Calculations on the Ca_Hf–C_O pair in monoclinic HfO2 (space group P21/c, No. 14) (charge +2, on the O site with 3 Hf at 2.04 to 2.14 Å, atom: C with 2 O at 1.30 to 1.34 Å, 3 Hf at 2.45 to 2.78 Å and 1 Ca at 2.52 Å, part of the defect) with PBEsol ΔSCF on r²SCAN geometries (remark: such values missed their lab check; less sure, as charge may have moved towards the hole) yield a C 1s XPS chemical shift vs. interstitial C (q = +4) of -3.43 eV.
Calculations on a C atom (in C4H12NSi; bonded to 2 H, N and C; one of 2 alike) of the adsorbed product of the step O-H* + SiH2(NEt2)2 → O-SiH2(NEt2)* + HNEt2 on chlorinated α-Al2O3(0001) surface with 5.1 nm⁻² terminal Cl and 5.1 nm⁻² bridging OH (coverage 0.73 per nm²) with r²SCAN ΔSCF on r²SCAN+rVV10 geometries (remark: not checked against measurements; the product may have lower forms) yield a C 1s XPS binding-energy shift from gaseous BDEAS C bonded to 2 H, N and C of 0.60 eV, an initial-state part of the C 1s shift (relative to C bonded to 2 H, N and C in gaseous SiH2(NEt2)2) of 1.67 eV and a final-state (screening) part of the C 1s shift (relative to C bonded to 2 H, N and C in gaseous SiH2(NEt2)2) of -1.07 eV.
With HSE06 ΔSCF on r²SCAN+rVV10 geometries, we obtain for a C atom (in C12H14Hf; bonded to H, 2 C and Hf; one of 8 alike) of the adsorbed product of the step O-H* + O-Hf(MeCp)2(OMe)* → (O)2Hf(MeCp)2* + MeOH (earlier: Hf(MeCp)2Me(OMe) binds at O-H and loses Me as CH4) on SiO2 (amorphous, 4.1 surface OH per nm²) (coverage 0.69 per nm²) (remark: not checked against measurements; one small patch, and a learned potential made the glass; the surface is metastable, as it has a lower form; the product may have lower forms) a core-level C 1s binding-energy shift (relative to C bonded to H, 2 C and Hf in gaseous Hf(MeCp)2Me(OMe), a mean over 4 such atoms) of 0.42 eV.
With r²SCAN ΔSCF on r²SCAN+rVV10 geometries, we obtain for a C atom (bonded to 2 H, C and Al; C-C 1.53 Å, C-Al 2.01 Å) of intact adsorbed AlEt3 on hydroxylated (-111) face of monoclinic-phase ZrO2 bearing 4.5 bridging OH groups per square nanometer (coverage 0.75 per nm²) (remark: not checked against measurements; a bond of the surface opens) a ΔE_B(C 1s) with C bonded to 2 H, C and Al in gas-phase AlEt3 as zero of -1.64 eV, an initial-state part of the C 1s binding-energy shift relative to C bonded to 2 H, C and Al in gaseous AlEt3 of -0.32 eV and a screening part of the C 1s shift with respect to C bonded to 2 H, C and Al in gaseous triethylaluminium of -1.32 eV.
Calculations on a C atom (in CO; bonded to O, and to 3 Co of the surface) of the adsorbed product of the step Mo(CO)6 → Mo(CO)5* + CO* on bare Co(0001) (coverage 1.19 per nm²) with r²SCAN ΔSCF on r²SCAN+rVV10 geometries (remark: not checked against measurements; the product may have lower forms) yield a C 1s core-level shift (work function of the adsorbate-free surface added) with respect to C bound to O and Mo in gaseous molybdenum hexacarbonyl of -3.15 eV, an initial-state part of the C 1s shift (relative to C bonded to O and Mo in gaseous hexacarbonylmolybdenum, after adding the adsorbate-free surface's work function) of -0.23 eV and a final-state (screening) part of the C 1s shift (relative to C bonded to O and Mo in gaseous hexacarbonylmolybdenum, after adding the adsorbate-free surface's work function) of -2.92 eV.
With r²SCAN ΔSCF on r²SCAN+rVV10 geometries, we obtain for a C atom (in CH3; bonded to 3 H, and to Ti of the surface) of the adsorbed product of the step GaMe3 → GaMe2* + Me* on pristine TiN(100) (coverage 0.86 per nm²) (remark: not checked against measurements; the program warned about the relaxation's electronic state; the product may have lower forms) a ΔBE(C 1s) vs. C bonded to 3 H and Ga in GaMe3(g) (adsorbate-free surface work function added) of -3.78 eV, an initial-state part of the C 1s shift (relative to C bonded to 3 H and Ga in gaseous GaMe3, after adding the adsorbate-free surface's work function) of -1.45 eV and a final-state (screening) part of the C 1s shift (relative to C bonded to 3 H and Ga in gaseous GaMe3, after adding the adsorbate-free surface's work function) of -2.33 eV.
With HSE06 ΔSCF on r²SCAN+rVV10 geometries, we obtain for a C atom (bonded to H and 2 C; one of 3 alike) of adsorbed InCp (with a ligand detached from its metal) on InGaZnO4 (amorphous, bare surface) (coverage 0.86 per nm²) (remark: not checked against measurements; one small patch, and a learned potential made the glass; partly dissociated, with a bond stretched by over 18%) a core-level C 1s binding-energy shift (relative to C bonded to H, 2 C and In in gaseous InCp) of 0.00 eV.
Calculations on a C atom (in C3H7O; bonded to H, O and 2 C) of the adsorbed product of the step Ti(OiPr)4 → Ti(OiPr)3* + OiPr* on clean wz-ZnO(10-10) surface (coverage 0.75 per nm²) with PBEsol ΔSCF on r²SCAN+rVV10 geometries (remark: not checked against measurements; the product may have lower forms) yield a core-level C 1s binding-energy shift (relative to C bonded to H, O and 2 C in gaseous Ti(OiPr)4) of -0.88 eV.
With r²SCAN ΔSCF on r²SCAN+rVV10 geometries, we obtain for a C atom (in C2F2; bonded to C and F, and to Si of the surface) of reacted hexafluorobutadiene (split into C2F3 (on N and Si), C2F2 (on N and Si) and F (on Si)) on bare β-Si3N4(0001) (coverage 0.67 per nm²) (remark: not checked against measurements; the surface is metastable, as it has a lower form; other products may be lower) a C 1s core-level shift (CLS) vs. C bonded to 2 C and F in gas-phase C4F6 of -2.83 eV, an initial-state part of the C 1s shift (relative to C bonded to 2 C and F in gaseous C4F6) of -0.96 eV and a final-state (screening) part of the C 1s shift (relative to C bonded to 2 C and F in gaseous C4F6) of -1.87 eV.
With HSE06 ΔSCF on r²SCAN geometries, we obtain for the V_P–C_P pair in cubic InP (space group F-43m, No. 216) (charge 0, atom: C with 4 In at 2.18 to 2.26 Å, part of the defect) (remark: such values missed their lab check; one k-point can split like atoms by about 0.3 eV) a C 1s core-level binding energy shift relative to substitutional C on the P site in charge state -1 of 0.42 eV.
With r²SCAN ΔSCF on HSE06 geometries, we obtain for a C atom (bonded to 3 Si at 1.79 to 1.83 Å; 0.0 Å from the defect's centre; 0.9 Å into the 4H-SiC from the interface at the C face (000-1) of 4H-SiC) at a C dangling bond (backed by three Si) (charge -1; 0.9 Å into the 4H-SiC from the interface at the C face (000-1) of 4H-SiC) in a stack of SiO2 (nitrided) on SiC (4H polytype, polar planes) (remark: atoms' shifts narrowly missed their lab check; one small model of the interface) a C 1s core-level shift (CLS) referenced to the average binding energy inside the 4H-SiC with the defect absent of -1.74 eV.
With HSE06 ΔSCF on r²SCAN+rVV10 geometries, we obtain for a C atom (bonded to O and 2 C, and to C of the surface; one of 2 alike) of intact adsorbed acetylacetone (enol) on bare diamond(100) with an (2×1) reconstruction of symmetric dimers (coverage 0.99 per nm²) (remark: not checked against measurements; at best metastable, as a reacted form is lower) a C 1s CLS relative to the C bonded to O and 2 C in gas-phase acetylacetone (Hacac), with C–O bond 1.25 Å and C–C bonds 1.43 to 1.50 Å of -1.15 eV.
Calculations on a C atom (bonded to H and 2 C; C-C 1.38 to 1.41 Å) of intact adsorbed Pt(MeCp)Me3 on pristine GaN(10-10) (coverage 1.01 per nm²) with HSE06 ΔSCF on r²SCAN+rVV10 geometries (remark: not checked against measurements; partly dissociated, with a bond stretched by over 18%; at best metastable, as a reacted form is lower) yield a core-level C 1s binding-energy shift (relative to C bonded to H, 2 C and Pt in gaseous Pt(MeCp)Me3, 1.42, 1.43 and 2.33 Å from its heavy neighbours) of -1.05 eV.
With r²SCAN ΔSCF on r²SCAN+rVV10 geometries, we obtain for a C atom (in CHO2; bonded to H and 2 O) of reacted HCOOH (split into CHO2 (on Ti) and H (on O)) on pristine rutile TiO2(110) (coverage 0.87 per nm²) (remark: not checked against measurements; other products may be lower; less sure, as electrons probably drifted into a level that the hole pulls down) a C 1s binding energy shift vs. gaseous HCOOH (reference C bonded to H and 2 O) of -1.20 eV and a carbon 1s shift, final-state (screening) part, relative to C bonded to H and 2 O in gaseous HCOOH of -2.47 eV.
Calculations on a C atom (in C6H18HfN3; bonded to 3 H and N; one of 6 alike) of the adsorbed product of the step Si-H* + Hf(NMe2)4 → Si-Hf(NMe2)3* + HNMe2 on Si0.5Ge0.5(100)(2×1) surface with one hydrogen atom bonded to each end of every dimer (coverage 0.82 per nm²) with PBEsol ΔSCF on r²SCAN+rVV10 geometries (remark: not checked against measurements; one random arrangement of the alloy; the product may have lower forms) yield a C 1s CLS referenced to C bonded to 3 H and N in free Hf(NMe2)4, average of 8 like atoms of -0.13 eV.
Calculations on a C atom (in C8H21N2Si; bonded to 3 H and C; one of 3 alike) of reacted SiH2(NEt2)2 (split into C8H21N2Si (on W) and H (on W)) on adsorbate-free W (110) facet (coverage 0.67 per nm²) with r²SCAN ΔSCF on r²SCAN+rVV10 geometries (remark: not checked against measurements; other products may be lower; the hole is probably overscreened in this small cell; a charge-transfer final state, so the main line may lie higher) yield a core-level C 1s binding-energy shift (relative to C bonded to 3 H and C in gaseous SiH2(NEt2)2, after adding the adsorbate-free surface's work function) of 0.31 eV and a final-state (screening) part of the C 1s shift (relative to C bonded to 3 H and C in gaseous SiH2(NEt2)2, after adding the adsorbate-free surface's work function) of -1.08 eV.